{"formula": "Ga5N4Sb", "sg": "R3m", "case": "under biaxial strain of -0.5% in the (0001) plane", "xc": "r²SCAN+rVV10", "out-of-plane strain normal to (0001) [%]": 0.171}
{"formula": "Ga3Rh4Zr", "sg": "R-3m", "case": "under biaxial strain of -1% in the (0001) plane", "xc": "DFT (r2SCAN)", "out-of-plane strain normal to (0001) [%]": 1.109}
{"formula": "NiSn2U2Zn", "sg": "P-6m2", "case": "under biaxial strain of +1% in the (0001) plane", "xc": "DFT (PBEsol)", "out-of-plane strain normal to (0001) [%]": -1.570}
{"formula": "CsICl6", "sg": "R-3", "case": "-1.5% biaxial strain in the (0001) plane", "xc": "hybrid DFT (HSE06)", "out-of-plane strain normal to (0001) [%]": 0.649}
{"formula": "IrSb2Zr6", "sg": "P-62m", "case": "under biaxial strain of +1.2% in the (0001) plane", "xc": "DFT (r2SCAN)", "out-of-plane strain normal to (0001) [%]": -0.988}
{"formula": "ε-OTi", "case": "under biaxial strain of -0.75% in the (0001) plane", "xc": "DFT (r2SCAN)", "out-of-plane strain normal to (0001) [%]": 0.483}
{"formula": "HfSe10Sn4", "sg": "P-3m1", "case": "under biaxial strain of +1.5% in the (0001) plane", "xc": "r²SCAN+D3(BJ)", "out-of-plane strain normal to (0001) [%]": -1.205}
{"formula": "HfS2Te2W", "sg": "P-3m1", "case": "under biaxial strain of -1% in the (0001) plane", "xc": "r²SCAN+D3(BJ)", "out-of-plane strain normal to (0001) [%]": 0.442}
{"formula": "Fe5Sn", "sg": "P-3m1", "case": "under biaxial strain of -4.5% in the (0001) plane", "xc": "DFT (PBEsol)", "out-of-plane strain normal to (0001) [%]": 4.540}
{"formula": "Br2Cl4Hf3", "sg": "P3m1", "case": "under biaxial strain of -1.5% in the (0001) plane", "xc": "HSE06+D3", "out-of-plane strain normal to (0001) [%]": 0.629}
{"formula": "3R-TaS2", "sg": "R3m", "case": "+1% biaxial strain in the (0001) plane", "xc": "r²SCAN+D3(BJ)", "out-of-plane strain normal to (0001) [%]": -0.244}
{"formula": "Al4Ga4SSe7", "sg": "P3m1", "case": "under biaxial strain of +3% in the (0001) plane", "xc": "HSE06+D3", "out-of-plane strain normal to (0001) [%]": -1.789}
{"formula": "TiSTe", "sg": "P3m1", "case": "+3.6% biaxial strain in the (0001) plane", "xc": "r²SCAN+D3(BJ)", "out-of-plane strain normal to (0001) [%]": -2.199}
{"formula": "Au3BiIn", "sg": "P3m1", "case": "under biaxial strain of +2% in the (0001) plane", "xc": "DFT (r2SCAN)", "out-of-plane strain normal to (0001) [%]": -2.452}
{"formula": "F2O6P2Si", "sg": "P-3", "case": "under biaxial strain of -1.5% in the (0001) plane", "xc": "HSE06+D3", "out-of-plane strain normal to (0001) [%]": 2.006}
{"formula": "ordered WS1.5Se0.5", "sg": "R3m", "case": "under biaxial strain of -1.2% in the (0001) plane", "xc": "r²SCAN+D3(BJ)", "out-of-plane strain normal to (0001) [%]": 0.623}
{"formula": "GaSnTi4", "sg": "P-6m2", "case": "under biaxial strain of +0.5% in the (0001) plane", "xc": "DFT (r2SCAN)", "out-of-plane strain normal to (0001) [%]": -0.225}
{"formula": "Hf2Sn3S2Se8", "sg": "P3m1", "case": "+1.5% biaxial strain in the (0001) plane", "xc": "HSE06+D3", "out-of-plane strain normal to (0001) [%]": -0.924}
{"formula": "MgMnRu2", "sg": "R-3m", "case": "under biaxial strain of -1.5% in the (0001) plane", "xc": "DFT (PBEsol)", "out-of-plane strain normal to (0001) [%]": 1.068}
{"formula": "Co2AlSi2", "sg": "P-3m1", "case": "-2% biaxial strain in the (0001) plane", "xc": "DFT (r2SCAN)", "out-of-plane strain normal to (0001) [%]": 1.135}
{"formula": "Sn5S6Te4", "sg": "P3m1", "case": "+1.6% biaxial strain in the (0001) plane", "xc": "r²SCAN+D3(BJ)", "out-of-plane strain normal to (0001) [%]": -1.700}
{"formula": "CoMn5Ni", "sg": "R3m", "case": "under biaxial strain of +2% in the (0001) plane", "xc": "DFT (r2SCAN)", "out-of-plane strain normal to (0001) [%]": -1.143}
{"formula": "Ga6NP5", "sg": "P3m1", "case": "under biaxial strain of +1% in the (0001) plane", "xc": "DFT (r2SCAN)", "out-of-plane strain normal to (0001) [%]": -0.451}
{"formula": "MnTe2", "sg": "R-3m", "case": "under biaxial strain of -2.4% in the (0001) plane", "xc": "rev-vdW-DF2", "out-of-plane strain normal to (0001) [%]": 3.201}
{"formula": "Ta2GaSe2", "sg": "R-3m", "case": "+1.5% biaxial strain in the (0001) plane", "xc": "r²SCAN+D3(BJ)", "out-of-plane strain normal to (0001) [%]": -1.377}
{"formula": "ordered Sn0.5625Si0.4375", "sg": "P3m1", "case": "under biaxial strain of +0.75% in the (0001) plane", "xc": "DFT (r2SCAN)", "out-of-plane strain normal to (0001) [%]": -0.325}
{"formula": "ordered Cd0.5Zn0.5S", "sg": "P3m1", "case": "under biaxial strain of +1% in the (0001) plane", "xc": "DFT (PBEsol)", "out-of-plane strain normal to (0001) [%]": -0.739}
{"formula": "PdNi2InSb", "sg": "P3m1", "case": "+3% biaxial strain in the (0001) plane", "xc": "DFT (r2SCAN)", "out-of-plane strain normal to (0001) [%]": -1.714}
{"formula": "GeSiTa4V6", "sg": "P-3m1", "case": "under biaxial strain of -1% in the (0001) plane", "xc": "DFT (r2SCAN)", "out-of-plane strain normal to (0001) [%]": 0.789}
{"formula": "Hf2InP", "sg": "P63/mmc", "case": "under biaxial strain of +1.5% in the (0001) plane", "xc": "DFT (r2SCAN)", "out-of-plane strain normal to (0001) [%]": -1.449}
{"formula": "BaSrZn2Sn2", "sg": "P-3m1", "case": "-0.8% biaxial strain in the (0001) plane", "xc": "DFT (r2SCAN)", "out-of-plane strain normal to (0001) [%]": 0.631}
{"formula": "CoCu5Pt", "sg": "R3m", "case": "under biaxial strain of -2.4% in the (0001) plane", "xc": "DFT (r2SCAN)", "out-of-plane strain normal to (0001) [%]": 1.593}